Calculated properties

1. pristine anatase TiO2(101), ordered monolayer of C6H6O (R-OH → RO* + H*, R = phenyl, H* on a surface anion): r²SCAN+rVV10 on rev-vdW-DF2 geometries (remark: this kind of calculation missed its lab check) packing density with the lowest energy per molecule (out of 2.58, 3.45 and 5.17) 3.45 molecules/nm²
2. WF6/GaN(0001), H on 3/4 of the outermost Ga atoms, coverage 0.95 per nm², intact: r²SCAN+rVV10 (remark: the slab has an unscreened polarization field; a bond of the surface opens) net Bader charge on the adsorbate -0.34 e, vacuum level shift on adsorption -0.02 eV
3. amorphous In-Zn oxide (In:Zn = 5:1), O atom (bonded to 4 In; 3.46 Å from the defect) at interstitial H (charge +1; as a hydroxyl; nearest metals In at 2.6 Å, In at 2.8 Å, In at 2.9 Å, In at 2.9 Å and In at 3.1 Å): LAK on r²SCAN geometries (remark: such values missed their lab check; a learned potential made the glass) quadrupole coupling C_Q of ¹⁷O -3.22 MHz
4. pristine Au(111), ordered monolayer of the phosphonic acid C6H6F9O3P (R-PO(OH)2 → RPO3H* + ½ H2, R = 1H,1H,2H,2H-perfluorohexyl), 2.29 molecules per nm², 1 per cell: BEEF-vdW on rev-vdW-DF2 geometries (remark: not checked against measurements; without the herringbone reconstruction) reaction energy per molecule (from the uncoated surface and the gas, negative if favourable) -0.47 eV, work function of the uncoated surface 5.38 eV
5. reaction Ir(MeCp)(cod)* → Ir(cyclo[C(CH2)CHCHCHCH])(cod)* + H* on Ir(111) precovered with 5.6 CO per nm², 1.61 nm² cell, cod: 1,5-cyclooctadiene: rev-vdW-DF2 (remark: this method missed its lab check on clean surfaces' barriers) activation barrier from the adsorbed reactant 0.72 eV, energy of the transition state less that on the clean surface, both relative to the gas 0.29 eV
6. SiI2OH* → SiI2* + OH* on the Si-terminated (10-11) surface of hexagonal MoSi2: rev-vdW-DF2 O-Si distance in the transition state (breaking bond) 2.31 Å, magnitude of the transition state's imaginary frequency (rigid slab) 173 cm-1, net Bader charge on the adsorbate in the transition state -0.73 e, zero-point correction to the forward barrier -0.02 eV
7. OH⁻-mediated Zn–Se bond scission in the ZnSe model cluster Zn(OH)(H2O)2-SeH in water, 3 further explicit waters, etchant at 1 mol/L, hydrolysis: LC-ωPBE-D3(BJ)/SMD//B3LYP-D4 (remark: this method missed its lab check; the change with temperature is unreliable; the metal has fewer neighbors than in many solids, so may react far more easily than its film; the metal may hold too few waters; ωB97M-V's barriers on metals are below measured ones) log10 of the Eyring rate per bond in s⁻¹ (80 °C, 1 mol/L of etchant) 6.2
8. zinc-blende GaAs [F-43m], C on As's site next to a vacancy of As, net spin 0 μB at charge 0 and 1 μB at charge -1, in a metastable form at charge 0: HSE06 (remark: one charge is never the lowest (negative U); such energies were too low in their lab check) vertical photoionization energy (electron release from charge -1) 0.61 eV, vertical emission energy if radiative (hole capture at charge -1) 0.74 eV
9. β-Si3N4(0001) with 6.0 NH2 and 6.0 NH per nm², reaction N-H* + N-Ti(NMe2)3* → (N)2Ti(NMe2)2* + HNMe2 (later ligand exchange; following N-H* + Ti(NMe2)4 → N-Ti(NMe2)3* + HNMe2; the grafted Ti is bonded to one NH of the surface), 1.50 nm² cell: rev-vdW-DF2//r²SCAN+rVV10 (remark: not checked against measurements; may be largely strain) reaction energy (to the separated products) 0.57 eV, reaction energy (to the adsorbed products, before desorption) 0.20 eV, desorption energy of the gaseous product 0.37 eV
10. arsenic vacancy near the HfO2/GaAs(110) interface, 0.9 Å into the GaAs from interface 1, the upper (110) face of GaAs against HfO2, at a site bonded to 3 Ga + 1 Hf: r²SCAN (remark: one site in one model; includes a wider rearrangement of the stack; the defect moves or rebonds away from this site; not converged with the cell's size; the same calculation in HSE06 missed its lab check) transition level above valence band of GaAs (-1/-3) 0.75 eV
11. CC(O)CHC(CF2)O adsorbed on Al/Cu-terminated θ-CuAl2(101): rev-vdW-DF2 shortest bond from adsorbate C to surface Al 2.01 Å, shortest bond from adsorbate O to surface Al 1.78 Å, shortest bond from adsorbate C to surface Cu 2.12 Å, longest C-C bond length within the adsorbate 1.46 Å, longest C-O bond length within the adsorbate 1.36 Å, longest C-F bond length within the adsorbate 1.38 Å
12. thermal ALD of TiN on N/Ti-terminated TiN(100) from Ti(CH3)2Cp2, then (CH3)3CNH2, doses: 10 Pa for 2 s then 100 Pa for 10 s, with 5 s purges: a mean-field microkinetic model on optB88-vdW//rev-vdW-DF2 (worse than guessing on published processes) (remark: this model missed its lab check; the model lacks some of a nitride's states, so a lack of growth may be false; the model has no sink for the precursor's carbon, so any that stays limits growth; no growth of TiN, with solid C favoured; that may be false, as this functional puts deposition too far uphill) net N growth per cycle (200 °C) 0.00 atoms/nm², net Ti growth per cycle (200 °C) 0.00 atoms/nm²
13. bare Co(0001), surface Co atom (bonded to 9 Co, and to N of the adsorbate; 0.2 Å above the adsorbate-free surface's top heavy atom; one of 3 alike) beside adsorbed atomic N, coverage 1.19 per nm²: r²SCAN+rVV10 shortest bond length Co-Co 2.43 Å, longest bond length Co-Co 2.55 Å, bond length Co-N (to the adsorbate) 1.78 Å
14. O-deficient, Tb-doped monoclinic Hf0.5Zr0.5O2 (P21/c), 6.25% of cation sites holding Tb and 1.56% of O sites empty for charge neutrality, stress-free, one quasi-random Hf15Zr15Tb2O63 cell: r²SCAN (remark: not checked against measurements) energy relative to the polar Pca21 phase -44.5 meV per formula unit
15. 4H-SiC [P63mc], Li on C's site, 4H polytype, quasi-cubic (k) C site, charge +1, Li relaxed off the site, like an interstitial beside a vacancy, no free-carrier scattering, 1e20 defects/cm³: HSE06 (partly with r²SCAN force constants) + T-matrix and Boltzmann transport (remark: the same calculation in r2SCAN missed its lab check on dopants that give free carriers; the defect's scattering is probably a little low; from a small supercell, whose images affect the defect strongly) lattice thermal conductivity at 300 K (perpendicular to c) 156 W/(m K), lattice thermal conductivity at 300 K (along c) 142 W/(m K)
16. Si(110) slab with H atoms on the remaining surface sites, band of the Si-H stretch of SiH bonded to three Si (4 modes per cell) at the reacting site after the step SiCl4(g) → SiCl3* + Cl* (at two bonded surface atoms (bare Si and bare Si)), 1.3 nm² cell: r²SCAN+rVV10 (remark: not checked against measurements; the product may have lower forms) infrared intensity (per cell, field normal to the surface) 14 km/mol
17. reactant complex of the gas-phase oxidative addition CuCp + CH3CH2I → Cu(C2H5)CpI, singlet: ωB97M-V//ωB97X-D3(BJ) (remark: not checked against measurements) enthalpy at 298 K relative to the separated reactants -104.1 kJ/mol
18. CH2N(ads) → HCN(ads) + H(ads) over Si-precovered (14.4 per nm²) Ru/Si-terminated RuSi(110) of the CsCl type, 0.97 nm² cell: optB88-vdW//rev-vdW-DF2 (remark: not checked against measurements; the surface itself rearranges) reaction energy (each species adsorbed separately) 0.65 eV
19. HfSiO4 [No. 141], (H_i + Ti_Hf) complex, charge +1, atom: Si with 4 O at 1.60 to 1.71 Å, 2.2 Å from the defect: r²SCAN ΔSCF (remark: such values missed their lab check; the frozen core may make Si's shifts 10 to 20% too large) core-level Si 2p binding-energy shift (relative to the perfect crystal) 0.83 eV, initial-state part of the Si 2p shift (relative to the perfect crystal) 0.80 eV, final-state (screening) part of the Si 2p shift (relative to the perfect crystal) 0.03 eV
20. a-InGaZnO (In:Ga:Zn = 1:2:1), Ga atom (bonded to 4 O; 3.85 Å from the defect) at an O vacancy with one H 3.9 Å away (charge -1; as H on metal; the missing O was bonded to 2 Ga and 1 Zn; the metals nearest to the vacant site are Ga at 1.3 Å, Ga at 2.1 Å, In at 2.1 Å, Ga at 3.3 Å and Ga at 3.4 Å): HSE06 on r²SCAN geometries (remark: such values missed their lab check; a learned potential made the glass; metals trap two of the electrons, and in HSE06 such forms are almost never as stable as charge +1) quadrupole coupling C_Q of ⁷¹Ga 12.0 MHz
21. pristine Ta(110), surface Ta atom (bonded to H and 10 Ta, and to Ru of the adsorbate; 0.1 Å above the adsorbate-free surface's top heavy atom) beside reacted Ru(EtCp)2 (split into C14H17Ru (on Ta) and H (on Ta)), coverage 0.81 per nm²: r²SCAN+rVV10 (remark: other products may be lower) bond length Ta-H 2.05 Å, shortest bond length Ta-Ta 2.80 Å, longest bond length Ta-Ta 3.40 Å, bond length Ta-Ru (to the adsorbate) 2.66 Å
22. Ga vacancy near the interface of Al2O3 on the Ga-terminated surface of GaAs(001), 6.1 Å into the GaAs from interface 1, the upper cation-terminated (001) face of GaAs against Al2O3, at a site bonded to 4 As, Fermi level at the VBM of GaAs, against α-Ga: HISS (remark: one site in one model; not converged with the cell's size; a broken-symmetry spin state; a hybrid's energy for a metal is a doubtful reference; not checked against measurements) formation energy (charge -1) 4.94 eV
23. ligand dissociation (Al(N(CH3)2)3Cl* → Al(N(CH3)2)2Cl* + N(CH3)2*) on the Al/Ru termination of RuAl(110): optB88-vdW//rev-vdW-DF2 (remark: the same calculation in rev-vdW-DF2 missed its lab check) activation barrier from the adsorbed reactant 0.45 eV
24. amorphous Ga-Zn-O with Ga:Zn = 1:2, O atom (bonded to 1 Ga and 3 Zn; 3.19 Å from the defect) at an O vacancy holding one H (charge +1; as H on metal; the missing O was bonded to 4 Zn; nearest metals Zn at 1.7 Å, Zn at 2.0 Å, Zn at 2.2 Å, Zn at 2.7 Å and Zn at 3.2 Å): LAK on r²SCAN geometries (remark: such values missed their lab check; a learned potential made the glass) quadrupole coupling C_Q of ¹⁷O 3.08 MHz
25. Aurivillius-phase SrBi2Ta2O9 [Cmc21], In on Bi's site: r²SCAN with HSE06 band edges (remark: a lower state may be missing) zero phonon line (hole capture at charge -2) 3.24 eV, relaxation energy (hole capture at charge -2) 1.31 eV, mean phonon energy (hole capture at charge -2) 41 meV, lower bound on the Huang Rhys factor (hole capture at charge -2) 31.8, classical barrier to nonradiative capture (hole capture at charge -2) 0.72 eV, emission width at 300 K (hole capture at charge -2) 0.67 eV
26. reaction Ti(CH3)CpCl2* → TiCpCl2* + CH3* on Al-terminated Al3Ti(110): rev-vdW-DF2 Ti-C distance in the transition state (breaking bond) 3.97 Å, magnitude of the transition state's imaginary frequency (rigid slab) 84 cm-1, net Bader charge on the adsorbate in the transition state -1.97 e, zero-point correction to the forward barrier -0.06 eV
27. reaction (CH3)2NNH2* → N(CH3)2* + NH2* on Rh(111) precovered with 1.9 (MeCp) per nm², 1.57 nm² cell: harmonic transition-state theory on rev-vdW-DF2 (remark: this method missed its lab check on clean surfaces' barriers; any barrier to entering the layer is left out; may be too fast, as any rise to the separated fragments isn't counted) log10 of the reaction probability per collision from the gas (300 °C, if the layer doesn't block it) 0.0
28. the reaction CH2CHCH* → C2H2* + CH2* on Al-terminated Ni2Al3(10-11): harmonic transition-state theory on optB88-vdW//rev-vdW-DF2 (remark: the same calculation in rev-vdW-DF2 missed its lab check on barriers) log10 of the forward rate constant in s⁻¹ (200 °C) 1.9, log10 of the forward rate constant in s⁻¹ (300 °C) 3.8, log10 of the forward rate constant in s⁻¹ (400 °C) 5.2, log10 of the backward rate constant in s⁻¹ (300 °C, per site at unit coverages) -0.9
29. the reaction CH2CH* → CH2* + CH* on Hf/N-terminated HfN(100): rev-vdW-DF2 (remark: this method missed its lab check) activation barrier from the adsorbed reactant 2.06 eV
30. amorphous In-Ga-O with In:Ga = 2:1, O atom (bonded to 4 In; 3.34 Å from the defect) at interstitial H (charge +1; as a hydroxyl; nearest metals In at 2.5 Å, Ga at 2.6 Å, In at 2.6 Å, Ga at 2.8 Å and In at 2.8 Å): LAK on r²SCAN geometries (remark: such values missed their lab check; a learned potential made the glass) quadrupole coupling C_Q of ¹⁷O 2.53 MHz
31. (Zn, Hf)-codoped w-AlN with Zn on 16.7% and Hf on 16.7% of cation sites, (0001) film at -2% biaxial strain, one quasi-random Al32Zn8Hf8N48 cell, uniform polarization reversal through the layered hexagonal structure: r²SCAN+rVV10 (remark: not checked against measurements) switching barrier 455.4 meV per formula unit, energy of the reversed state relative to the start, with the dopants left in place -8.2 meV per formula unit, spontaneous polarization (half the charge switched along c) 131.8 μC/cm²
32. MoF6 adsorbed on Mo(321) with a precoverage of 7.2 CO nm⁻², 1.11 nm² cell: r²SCAN+rVV10//rev-vdW-DF2 (remark: the same calculation in rev-vdW-DF2 missed its lab check on clean surfaces; the layer rearranges into a higher form than its reference, and a lower one may exist; an adsorbed state may be short-lived) adsorption energy (negative if bound) -2.57 eV